4H-SiC (P63mc) at a substitutional Ga doping level of 3.8×10²⁰/cm³ (0.781% of Si lattice sites), periodic neutral impurity centers of 3m symmetry, hexagonal site with a first shell of 4 C, pristine r2SCAN lattice vectors, non-SOC calculation by DFT (r2SCAN) (remark: not checked against measurements; another form is close in energy, and other methods may prefer it) → dopant scattering potential for holes (rms matrix element times cell volume, between states 0.31 Å⁻¹ apart and 0.06 eV from the band edge) 100 eV Å³
Fd-3m Si_(1−x)Ga_x with x = 1.56% (7.7×10²⁰ substitutional Ga atoms per cm³), non-SOC calculation, ordered array of neutral impurities, host at its undoped r2SCAN lattice constants by TASK on r²SCAN geometries (remark: not checked against measurements) → dopant scattering potential for holes (rms matrix element times cell volume, between states 0.58 Å⁻¹ apart and 0.29 eV from the band edge) 80 eV Å³